First-principles data

Q: What does MS2 give for Ag3Ga (Pm-3m, no. 221)?
A: The formation enthalpy is -0.04 eV atom⁻¹.